Crystal	Space group	Functional	Remark	Computed bandgap [eV]	experiment
Mg2Sc	I4_1/amd	r2SCAN meta-GGA	-	0.00	-
F6HNp	C2/m	HSE06 hybrid DFT	-	3.70	-
Ac2MnN4	P2_1/m	HSE06 hybrid DFT	-	1.12	-
AgAsSe2	R-3	HSE06 hybrid DFT	-	1.66	AgAsSe2 (rocksalt (B1), Fm-3m): band gap 0.9 eV
At3BrRb4	Cmmm	HSE06 hybrid DFT	-	3.97	-
C8H2ClIN2S2Se2	Pc	HSE06 hybrid DFT	-	2.02	-
Cu2K2O12S3	P2_12_12_1	HSE06 hybrid DFT	-	3.59	-
AlLuO3	P6_3/mmc	HSE06 hybrid DFT	-	5.30	-
MnO6Sm2Ti	P2_1/c	HSE06 hybrid DFT	4f levels left out	3.12	-
Br7RuTl3	P1	HSE06 hybrid DFT	-	1.21	-
Bi4MnTe7	C2/m	HSE06 hybrid DFT	-	1.17	-
MgO12Sr4Ti3	Im-3m	HSE06 hybrid DFT	-	0.00	-